When one impact of a neutral 6.8 eV Xe atom on clean Pt(111) (incident at 30° from the normal, on a line that passes 0.41 Å from Pt at the top and 0.81 Å from Pt 2.3 Å below the top, slab at 0 K, at the moment of the greatest force on the projectile) is calculated with r²SCAN+rVV10 on r²SCAN geometries (remark: not checked against measurements; one trajectory, not a mean), the potential energy (relative to the slab at rest and the projectile far away) is 4.00 eV.

We ran r2SCAN on one impact of a neutral 25 eV H atom on clean W(110) (incident along the normal, aimed at a point 0.1 Å from the highest W atom, on a line that passes 0.10 Å from W at the top and 1.48 Å from W 2.1 Å below the top, slab at 0 K, at the moment of the greatest force on the projectile) (remark: not checked against measurements; one trajectory, not a mean; leaves out the loss to the electrons, which may be larger) and found that its potential energy (relative to the slab at rest and the projectile far away) is 24.71 eV.